DFT results

At the HSE level, Sc on Hf's site next to interstitial H in monoclinic HfO2 in P21/c (charge -1, spin 1/2, about C1 symmetry, nucleus: Sc with 7 O at 2.10 to 2.23 Å and 1 H at 2.38 Å, part of the defect, 4.14 Å from the atom with the most spin) (remark: this charge is never the stable one) shows a N↑ − N↓ in the atom's Voronoi cell of 0.011 electrons and an integrated d spin density inside the atomic PAW sphere of 0.011 electrons. At the r2SCAN on HSE06 geometries level, a P substitutional on C adjacent to O at an interstitial site (P_C–O_i) in 4H-silicon carbide in P6_3mc, no. 186 (4H polytype, charge 0, spin 1/2, on the quasi-cubic site of C, about C1 symmetry, nucleus: Si with 4 C at 1.88 to 1.90 Å, 2.69 Å from the atom with the most spin) (remark: this charge is never the stable one; probably depends on the cell's size; sensitive to the k-mesh) shows a N↑ − N↓ in the atom's Voronoi cell of 0.051 electrons. According to r2SCAN on HSE06 geometries, Zr on La's site next to interstitial O in hexagonal La2O3 in P-3m1 (charge +2, spin 1/2, about C1 symmetry, nucleus: La with 8 O at 2.30 to 2.88 Å, 2.88 Å from the atom with the most spin) has a N↑ − N↓ in the atom's Voronoi cell of -0.004 electrons. According to r2SCAN on HSE06 geometries, a W substitutional on Hf adjacent to a Zr monovacancy (W_Hf–V_Zr) in ordered Hf0.5Zr0.5O2 in Pc, no. 7 (polar orthorhombic phase, Hf and Zr in alternate (001) planes, charge -3, spin 1/2, about C1 symmetry, nucleus: Hf with 7 O at 1.98 to 2.36 Å, 3.74 Å from the atom with the most spin) has a N↑ − N↓ in the atom's Voronoi cell of 0.003 electrons.